Calculated properties

| Formula | Theory | Zr-F distance (reacting bond in the first reactant) [Å] | Zr-F Mayer bond order (reacting bond in the first reactant) | Hirshfeld charge on the Zr in the first reactant [e] | H-N distance (reacting bond in the second reactant) [Å] | H-N Mayer bond order (reacting bond in the second reactant) |
|---|---|---|---|---|---|---|
| protolytic ligand substitution of ZrF4(g) with (CH3)3CNH2(g) that produces Zr((CH3)3CNH)F3(g) and releases HF(g) | ωB97X-D3(BJ) | 1.90 | 0.92 | 1.06 | 1.02 | 0.99 |